Compound; Symmetry; Method; E_hull [meV/atom]; Cohesive energy Ec [eV per atom]; ρ_calc [g/cm3]
C32H34N2O2S2; P-1, triclinic; r2SCAN+rVV10; 140; 4.93; 1.42